DFT results

PBEsol predicts that Sc2ZnC (P6_3/mmc, No. 194) has a calculated band gap of 0.00 eV.

HSE06 predicts that Ga4SnSb2Te (I-42m, No. 121) (at 2 GPa) has a calculated band gap of 0.94 eV.

r2SCAN predicts that LaIrH6 (R-3m, No. 166) (biaxially strained by +2.4% in the (11-20) plane) has a calculated band gap of 2.79 eV.

GW (G0W0 from HSE06) predicts that ordered Al1.5In0.5S3 (R3, No. 146) has a calculated band gap of 3.52 eV.

HSE12s gives RbNaLiSb (R3m, No. 160) a calculated band gap of 0.61 eV.

HSE06 predicts that Pd4Si (Cmmm, No. 65) has a calculated band gap of 0.00 eV.

HSE06 gives Sn2CGe (P6_3mc, No. 186) (biaxially strained by -3.6% in the (10-10) plane) a calculated band gap of 0.00 eV.

optB86b-vdW predicts that Mg2AgInSe4 (I-42m, No. 121) (biaxially strained by -1.5% in the (100) plane) has a calculated band gap of 1.13 eV.